Computed values

| compound | space group | theory | result |
|---|---|---|---|
| PbBaO2 | Cc, monoclinic | DFT-r2SCAN | volume 20.3 Å³/atom |
| vanadium beryllide (VBe12) | I4/mmm, tetragonal | r2SCAN+rVV10 | largest atomic moment 0.80 μB; magnetisation 0.00 T; size of the spin polarisation at Fermi level 0.0 %; lead of parallel spins over the best other order -17 meV per magnetic atom |
| FeCs5O4 | I-4, tetragonal | DFT-PBE | density 3.83 g/cm³; energy above competing phases 21 meV/atom; cohesive energy 3.30 eV/atom; states at Fermi level 0.15 per eV per atom |
| Tl2RhLi | Cmcm, orthorhombic | DFT-r2SCAN | energy of formation -0.10 eV/atom |